First-principles data

near-surface outward diffusion of atomic F in the Si-terminated PtSi(011) slab, axes b < a < c, the most weakly bound atom of an adsorbed layer of 5.1 F atoms/nm² (4 per cell), with the others left on the surface, from its most stable site up to 2.37 Å deep to that on the surface | RPBE on rescaled rev-vdW-DF2 geometries (remark: not checked against measurements; the saddle leads to a state with a displaced host atom) | ZPE-uncorrected overall barrier: 1.22 eV
Ta(110) with 0.8 F per nm² on its terrace, etch step *TaF3 + *F → TaF4(g) (the Ta is an adatom, and takes F from the terrace), 1.23 nm² cell | rev-vdW-DF2//r2SCAN+rVV10 (remark: not checked against measurements; a higher saddle may lie on the way; the open-shell product is less sure) | effective activation energy E_a,eff (largest uphill climb from any state to a later one, desorption included): 3.37 eV
outward diffusion of N at the Ni/Si-terminated NiSi(010) surface, axes b < a < c, 1.7 N atoms/nm², from its most stable site up to 2.15 Å deep to that on the surface | r2SCAN+rVV10 on rescaled rev-vdW-DF2 geometries (remark: not checked against measurements; a host atom moved far off its site; metastable, as a structure with a displaced host atom lies lower; a whole plane shifted sideways, so it may depend on the slab's size) | ZPE-uncorrected overall barrier: 0.11 eV
outward diffusion of F at the Pd(111) surface, 1.7 F atoms/nm², from its most stable site 2.15 to 4.3 Å deep to that on the surface | BEEF-vdW on rescaled rev-vdW-DF2 geometries (remark: not checked against measurements; a host atom moved far off its site; the saddle leads to a state with a displaced host atom) | ZPE-uncorrected overall barrier: 0.53 eV
OH-terminated α-cristobalite SiO₂(101) with 4.9 OH nm⁻² as single silanols, reaction O-Ga(NMe2)2* + NH3 → O-Ga(NH2)(NMe2)* + HNMe2 (co-reactant's ligand exchange; following O-H* + Ga(NMe2)3 → O-Ga(NMe2)2* + HNMe2; the grafted Ga is bonded to one O and one OH of the surface), 1.63 nm² cell | HSE06-D3(BJ)//r2SCAN+rVV10 with a ωB97M-V cluster correction (remark: r2SCAN+rVV10 missed its lab check on barriers; a barrierless path may exist; a higher saddle may lie on the way; the path ends above the lowest product, and the step's own rise may be far lower; the saddle covers only a later part of the step) | maximum rise in energy from any state to a later one on the full reaction and desorption profile: 1.42 eV
H-covered Si(111) with one adatom bound to each topmost Si, etch step (*Si)3Si• + XeF2(g) → (*Si)3SiF + XeF(g) (the dangling bond taking F from XeF2), 1.15 nm² cell | HSE06-D3(BJ)//r2SCAN+rVV10 (remark: this method missed its lab check on barriers; no saddle was found; other bonds change too; semilocal DFT tends to lower or remove radicals' barriers) | largest forward energy span between any two states of the reaction profile, including desorption: 2.77 eV
inward diffusion of O at the stepped Rh(211) surface, the most weakly bound atom of an adsorbed layer of 5.6 O atoms/nm² (4 per cell), with the others left on the surface, from its most stable site up to 2.15 Å deep to that 2.15 to 4.3 Å deep | BEEF-vdW on rescaled rev-vdW-DF2 geometries (remark: not checked against measurements) | ZPE-uncorrected overall barrier: 1.74 eV
hydroxylated β-Ga₂O₃(010) with 5.8 terminal and 5.8 bridging OH/nm², reaction O-Sn(iPr)(NMe2)2* + H2O → O-Sn(iPr)(NMe2)(OH)* + HNMe2 (co-reactant's ligand exchange; following O-H* + Sn(iPr)(NMe2)3 → O-Sn(iPr)(NMe2)2* + HNMe2; the grafted Sn is bonded to one O and two OH of the surface), 1.37 nm² cell | rev-vdW-DF2//r2SCAN+rVV10 (remark: r2SCAN+rVV10 missed its lab check on barriers; a barrierless path may exist; a higher saddle may lie on the way; other bonds change too; the barrier may be largely the molecule's release from another site; the path ends above the lowest product, and the step's own rise may be far lower; the reference surface relaxed to a lower form) | maximum uphill energy along the full pathway through desorption, from any state to any later one: 0.88 eV
C penetration into Ti(0001), 1.9 C atoms/nm², from its most stable site on the surface to that up to 2.15 Å deep | r2SCAN+rVV10 on rescaled rev-vdW-DF2 geometries (remark: the same calculation in rev-vdW-DF2 missed its lab check; magnetic, but relaxed without spin) | ZPE-uncorrected overall barrier: 0.18 eV
α-AlF₃(011̄2) at its fivefold-coordinated site, ligand transfer F* + BCl3 → Cl* + BFCl2, which hands Cl to a top Al atom (originally bonded to 5 F; already with 1 Cl in place of as many F), 1.92 nm² cell | rev-vdW-DF2//r2SCAN+rVV10 (remark: r2SCAN+rVV10 missed its lab check on barriers; a higher saddle may lie on the way; a more strongly bound state lies off this path; no saddle was found; other bonds change too; the ligand ends on another atom) | effective activation energy E_a,eff (largest uphill climb from any state to a later one, desorption included): 0.35 eV
N penetration into Mo(111), the most weakly bound atom of an adsorbed layer of 5.8 N atoms/nm² (3 per cell), with the others left on the surface, from its most stable site up to 2.15 Å deep to that 2.15 to 4.3 Å deep | RPBE on rescaled rev-vdW-DF2 geometries (remark: not checked against measurements) | ZPE-uncorrected overall barrier: 1.50 eV
P out-diffusion at the stepped Ir(211) surface, 1.4 P atoms/nm², from its most stable site up to 2.15 Å deep to that on the surface | RPBE on rescaled rev-vdW-DF2 geometries (remark: not checked against measurements; a host atom moved far off its site; metastable, as a structure with a displaced host atom lies lower; the saddle leads to a state with a displaced host atom) | ZPE-uncorrected overall barrier: 0.15 eV
outward diffusion of H at the Ru(10-11) surface, the most weakly bound atom of an adsorbed layer of 10.6 H atoms/nm² (7 per cell), with the others left on the surface, from its most stable site 2.15 to 4.3 Å deep to that up to 2.15 Å deep | BEEF-vdW on rescaled rev-vdW-DF2 geometries (remark: not checked against measurements) | ZPE-uncorrected overall barrier: 0.79 eV
HfF₄ (100) surface, ligand transfer F* + Al(CH3)3 → CH3* + AlF(CH3)2, which hands CH3 to a top Hf atom (originally bonded to 6 F; already with 1 CH3 in place of as many F), 1.52 nm² cell | HSE06-D3(BJ)//r2SCAN+rVV10 (remark: r2SCAN+rVV10 missed its lab check on barriers; a higher saddle may lie on the way; a lower path may exist; a more strongly bound state lies off this path; the product has a lower form; the saddle may be that of another motion) | effective activation energy E_a,eff (largest uphill climb from any state to a later one, desorption included): 2.03 eV
InF₃ (011̄2) surface, ligand transfer F* + AlCl2(CH3) → Cl* + AlFCl(CH3), which hands Cl to a top In atom (originally bonded to 6 F), 1.17 nm² cell | rev-vdW-DF2//r2SCAN+rVV10 (remark: r2SCAN+rVV10 missed its lab check on barriers; no saddle was found; the barrier from the intact adsorbed state is unknown; the path is probably at a poor site) | effective activation energy E_a,eff (largest uphill climb from any state to a later one, desorption included): 1.19 eV
(0001) face of β-Si₃N₄ bearing 6.0 NH₂ and 6.0 NH per 100 Å², reaction Ga-N-H* + TiCl4 → Ga-N-TiCl3* + HCl (next cycle's ligand exchange; following N-H* + GaMe3 → N-GaMe2* + CH4 and then N-GaMe2* + NH3 → N-GaMe(NH2)* + CH4 and then N-GaMe(NH2)* + NH3 → N-Ga(NH2)2* + CH4; the grafted Ga is bonded to one N and one NH2 of the surface), 1.50 nm² cell | r2SCAN+rVV10 (remark: this method missed its lab check on barriers; a higher saddle may lie on the way; the path ends above the lowest product, and the step's own rise may be far lower) | maximum rise in energy from any state to a later one on the full reaction and desorption profile: 1.94 eV